An O atom (neighbours Ga at 1.86 Å (which has 4 O), In at 2.13 Å (5 O), In at 2.14 Å (6 O); 3.25 Å from the defect) at an O vacancy (charge +2; the missing O was bonded to 2 In and 1 Ga; nearest metals In at 2.1 Å, In at 2.4 Å, Ga at 2.8 Å, Ga at 3.1 Å and Zn at 3.3 Å) in amorphous multicomponent oxide with In, Ga and Zn cations in a mole ratio of 2:3:1 (spectral broadening 1 eV, measured ZnO peak used as the energy calibration standard) was studied in r2SCAN with a full core hole (remark: not checked against measurements; a learned potential made the glass; includes a lasting rearrangement of the glass), where its peak cross-section of the O K-edge absorption (1st of 3 peaks) equals 1.01 Mb, its peak cross-section of the O K-edge absorption (2nd of 3 peaks) equals 0.80 Mb and its peak cross-section of the O K-edge absorption (3rd of 3 peaks) equals 0.39 Mb.

Within HSE, a P–C defect pair (P$_{\mathrm{Si}}$–C$_{\mathrm{Si}}$) in 4H-silicon carbide (4H polytype, charge 0, spin 1/2, on the quasi-cubic site of Si and the quasi-cubic site of Si, about C1 symmetry, nucleus: P with 4 C at 1.71 to 1.84 Å, part of the defect, 3.53 Å from the atom with the most spin) (remark: this charge is never the stable one; the isotropic part lacks core polarization) is found to have a principal ³¹P hyperfine value (smallest in size) of -6.83 MHz, a principal ³¹P hyperfine value (middle in size) of -7.80 MHz and a principal ³¹P hyperfine value (largest in size) of -8.78 MHz.